Calculated properties

DFT-r2SCAN gives Y2O3 (No. 206) (bixbyite (Ia-3), pulled along [100], other stress components allowed to relax) a transverse strain (perpendicular to the load and to [010], at 15% tensile strain) of -3.7 % and a transverse strain (perpendicular to the load and to [010], at 17.5% tensile strain) of -3.9 %.
HSE06 (partly with r2SCAN force constants) + T-matrix and Boltzmann transport gives the point defect Mg_{Ga} in corundum-type Ga2O3 (q = +1, without phonon-carrier scattering, orientational average) (remark: the same calculation in r2SCAN missed its lab check on dopants that give free carriers; the defect's scattering is probably a little low) a threshold defect concentration (lowering the lattice thermal conductivity at 300 K by 10%) of 6.5e+19 cm⁻³ and a threshold defect concentration (lowering the lattice thermal conductivity at 300 K by 50%) of 9.9e+20 cm⁻³.
G0W0@ωB97X-D3(BJ)//ωB97X-D3(BJ) predicts that gaseous TaCl5(OH2) (name: aquapentachlorotantalum) (remark: not checked against measurements) has a binding energy of occupied level 1 (counted from the highest, with levels of like energy grouped) of 10.8 eV, a binding energy of occupied level 2 (counted from the highest, with levels of like energy grouped) of 11.5 eV, a binding energy of occupied level 3 (counted from the highest, with levels of like energy grouped) of 11.7 eV, a binding energy of occupied level 4 (counted from the highest, with levels of like energy grouped) of 12.2 eV, a binding energy of occupied level 5 (counted from the highest, with levels of like energy grouped) of 12.8 eV and a binding energy of occupied level 6 (counted from the highest, with levels of like energy grouped) of 13.0 eV.
DFT-PBEsol gives the band of the O-H stretch of weakly hydrogen-bonded OH bonded to Si (one mode per cell) at the reacting site after the step O-H* + SiH2I2 → O-SiH2I* + HI on hydroxylated (101) face of α-cristobalite SiO2 with 4.9 OH nm⁻² present as single silanols (cell area 1.6 nm²) (remark: such values missed their lab check in r2SCAN+rVV10; the product may have lower forms) a harmonic wavenumber of 3508 cm-1.
PBEsol ΔSCF on r2SCAN geometries gives the (Zr_{Sc} + H_{i}) complex in cubic Sc2O3 (No. 206) (charge 0, on the Sc site with 6 O at 2.08 to 2.16 Å, atom: Sc with 6 O at 2.07 to 2.22 Å and 1 H at 2.11 Å, 2.1 Å from the defect) (remark: such values missed their lab check, which had only other elements) a core-level Sc 2p binding-energy shift (relative to the same site in the perfect crystal) of -0.08 eV and a core-level Sc 2p binding-energy shift (relative to the mean over Sc's sites in the perfect crystal) of -0.10 eV.
rev-vdW-DF2 gives the band of the bend of SiH bonded to three Si (2 modes per cell) at the reacting site before the step Cl* + H* → HCl(g) (at two top atoms that face each other across a trough (Ge-Cl and Ge-H)) on otherwise H-covered Si(110) (1.3 nm² cell) a harmonic wavenumber (intensity-weighted mean) of 604 cm-1.
DFT-PBEsol predicts that an isolated Co adatom on Pt(111) under 3% biaxial compressive strain (remark: the same calculation in r2SCAN+rVV10 missed its lab check on metal adatoms) has an adsorption energy from the free atom (negative if bound) of -4.343 eV.
r2SCAN ΔSCF on r2SCAN+rVV10 geometries predicts that a C atom (in C2H6In; bonded to 3 H and In; C-In 2.17 Å) of the adsorbed product of the step O-H* + InMe3 → O-InMe2* + CH4 on (111) facet of In2O3 in the bixbyite structure, hydroxylated to 3.4 bridging OH per nm² (surface coverage 0.56 nm⁻²) (remark: not checked against measurements; the product may have lower forms) has a core-level C 1s binding-energy shift (relative to C bonded to 3 H and In in gaseous InMe3) of -1.01 eV, an initial-state part of the C 1s shift (relative to C bonded to 3 H and In in gaseous InMe3) of -0.01 eV and a final-state (screening) part of the C 1s shift (relative to C bonded to 3 H and In in gaseous InMe3) of -1.00 eV.
RPBE//rev-vdW-DF2 gives the reaction Al(CH3)2Cl* → Al(CH3)Cl* + CH3* on Al-terminated RuAl(100) precovered with 3.1 (Cp) per nm² (surface cell area 1.61 nm²) (remark: the saddle has no imaginary mode on a rigid slab) an activation barrier from the adsorbed reactant of 1.65 eV.
r2SCAN+rVV10 gives a C atom (in C2H7OSn; bonded to 3 H and Sn; one of 2 alike) of the adsorbed product of the step O-SnMe3* + H2O → O-SnMe2(OH)* + CH4 (earlier: SnMe4 binds at O-H and loses Me as CH4) on amorphous InGaZnO4 bearing 6.9 OH groups per square nanometer (surface coverage 0.86 nm⁻²) (remark: one small patch, and a learned potential made the glass; the surface is metastable, as it has a lower form; the product may have lower forms) a bond length C-H of 1.09 Å, a bond length C-Sn of 2.12 Å and a height above the adsorbate-free surface's top heavy atom of 0.6 Å.
PBE0-D3(BJ)/SMD//B3LYP-D4 predicts that the aqueous SiH(GeH3)(OH)-GeH3 + NH2O⁻ reaction (Si–Ge cleavage, SiGe cluster model) (with 3 extra explicit water molecules and 1 M etchant, via an associative route) (remark: this method missed its lab check; ωB97M-V's barriers for Ge and SiGe are far above those from measured etch rates) has a Gibbs energy barrier at 25 °C (largest rise from the reactants or any minimum reached first) of 42.8 kJ/mol and a log10 of the Eyring rate per bond in s⁻¹ (25 °C, 1 mol/L of etchant) of 5.3.
rev-vdW-DF2 predicts that the reaction Al(N(CH3)2)2* + ZrI4* → Al(N(CH3)2)2I* + ZrI3* on Al-terminated D023-ZrAl3(110) (remark: this method missed its lab check) has an activation barrier from the separately adsorbed reactants of 0.52 eV.
PBEsol ΔSCF on r2SCAN+rVV10 geometries gives a surface O atom (bonded to 3 Zr, and to Al of the adsorbate; 0.5 Å below the adsorbate-free surface's top heavy atom) beside intact adsorbed AlMe2(OiPr) on clean (-111) face of ZrO2 in the monoclinic phase (surface coverage 0.75 nm⁻²) (remark: its lab check passed, but had no case like this) a core-level O 1s binding energy (from the vacuum level of the adsorbate-free surface, calibrated to one measured line) of 535.72 eV and a core-level O 1s binding-energy shift (relative to the substrate's own line) of 0.38 eV.
r2SCAN+rVV10 predicts that the reaction N-H* + SiHMe(OEt)2 → N-SiHMe(OEt)* + EtOH (first ligand exchange) on β-Si3N4(0001) with 6.0 NH2 and 6.0 NH per nm² (1.50 nm² cell) (remark: not checked against measurements) has an adsorption energy before reaction (negative if bound) of -0.72 eV, a reaction energy (from the separated reactants to the separated products) of 0.09 eV, a reaction energy (from the separated reactants to the separated products, at the best site found) of 0.00 eV, a reaction energy (from the separated reactants to the adsorbed products, before desorption) of -0.15 eV and a desorption energy of the gaseous product of 0.24 eV.
B2GP-PLYP-D3(BJ)//ωB97X-D3(BJ) predicts that gaseous Ir(C2H4)2 (name: bis(ethylene)iridium) (remark: not checked against measurements; this method's vertical and adiabatic electronic energies are in an impossible order, so at least one is poor) has an adiabatic electron affinity of 0.94 eV.
ωB97M-V//ωB97X-D3(BJ) predicts that the gas-phase protolysis of (cyclopentadienyl)(1,5-cyclooctadiene)iridium, Ir(cod)Cp + CH3OH → Ir(CH3O)(cod) + CpH (cod: 1,5-cyclooctadiene) (remark: this method missed its lab check on transition metals' reaction enthalpies) has a reaction enthalpy at 298 K of 193.4 kJ/mol, a Gibbs energy of reaction at 100 °C and 1 bar of 185.7 kJ/mol, a Gibbs energy of reaction at 200 °C and 1 bar of 183.7 kJ/mol, a Gibbs energy of reaction at 300 °C and 1 bar of 181.8 kJ/mol and a Gibbs energy of reaction at 400 °C and 1 bar of 180.0 kJ/mol.